Computed values

| Crystal | Symmetry | System | Functional | WF [eV] |
|---|---|---|---|---|
| BePt | P213, no. 198 | (100) slab | DFT (r2SCAN) | 5.10 |
| Zn2Pd3Ti | P2/m, no. 10 | (111) slab | DFT (r2SCAN) | 4.57 |
| CoFeSc | Imma, no. 74 | (121) slab | DFT (r2SCAN) | 3.83 |
| Cu2MgSi2 | I4/mmm, no. 139 | (103) slab | DFT (r2SCAN) | 4.58 |
| Rh6Pt3Se16 | P2/m, no. 10 | (001) slab | r²SCAN+rVV10 | 5.54 |
| Pd7AgO12 | P2/m, no. 10 | (11-2) slab | DFT (r2SCAN) | 6.08 |
| VMg2B5 | Cmcm, no. 63 | (170) slab | DFT (r2SCAN) | 3.86 |
| SnZnRu2 | P63/mmc, no. 194 | (10-11) slab | r²SCAN+rVV10 | 4.50 |